DFT results

## SrCaBi6 (P4/mmm), La substituting for Sr, 1 in 4
HSE06 results
remark: doubtful
energy of substitution: -0.65 eV

## Ta4MoCr (P4/mmm), (110) surface, 4.5 Å film
r²SCAN+rVV10 results
surface formation energy: 3.08 J m-2

## Co3Ni2 (R-3m), (0001) surface, 10.0 Å film
r²SCAN results
avg. NN distance r_NN: 2.451 Å
distance between the top and bottom atomic planes of the slab: 8.038 Å
minimum interatomic distance: 2.448 Å

## AgTaCl6 (R-3), neutral Cl interstitial, 32-atom cell
PBEsol results
calculated largest E_g near the Fermi energy: 1.141 eV
calculated HOMO-LUMO energy gap ΔE_HL: 0.078 eV